Q: What does r2SCAN give for migration of the N interstitial in body-centered cubic molybdenum (path: the lowest for long-range travel) (remark: the same calculation in PBEsol missed its lab check)?
A: The lowest principal value of the migration dipole tensor, P_saddle − ⟨P_ground⟩ with the ground state averaged over its orientations (positive when it dilates the lattice) is -2.3 eV, the ΔP_2 (ΔP_1 ≤ ΔP_2 ≤ ΔP_3), principal values of the saddle-point elastic dipole minus the orientation-averaged ground-state dipole, positive = expansive is 5.0 eV and the largest principal value of the saddle-point elastic dipole tensor relative to the orientationally averaged ground-state dipole tensor (positive for lattice expansion) is 5.0 eV.

Q: What does PBEsol ΔSCF on r2SCAN+rVV10 geometries give for a surface Al atom (bonded to 4 O, and to F of the adsorbate; 1.4 Å below the adsorbate-free surface's top heavy atom) beside reacted MoF6 (split into F5MoO (with O from the slab, with no bond to the surface) and F (on Al)) on amorphous Al2O3 with 7.2 OH per nm² (coverage 0.90 per nm²) (remark: its lab check passed, but had no case like this; one small patch, and a learned potential made the glass; the surface is metastable, as it has a lower form; includes a rearrangement of the slab; its calibration, in a metal, may not carry over; other products may be lower)?
A: The aluminum 2p3/2 ionisation energy referred to the adsorbate-free surface's vacuum level after calibration against a single measured line is 79.29 eV.